Simulation summary

Task: estimate the HSE06 hybrid DFT result for the (001) surface of Hf3N4 (C2/m) (16.2 Å film).
Answer: surface formation energy 1.40 J m-2

Q: What does DFT (PBEsol) give for Se substituting for O in SrSiO3 (Pm-3m) (1 in 24)?
A: The calculated widest gap in the density of states around EF is 2.101 eV and the calculated energy of the lowest unoccupied state relative to the highest occupied state is 2.101 eV.

Q: What does HSE12 give for a (101)-oriented surface of Al8Si (I4/mmm) (10.8 Å slab) (remark: doubtful)?
A: The density of states N(E) averaged over approximately EF ± 0.2 eV is 0.312 states/eV per atom.

Task: estimate the WC result for Pd replacing Pt (Pd_Pt) in BPt (R-3m) (site fraction 1/14).
Answer: density of states N(E) averaged over approximately EF ± 0.4 eV 0.229 states/eV per atom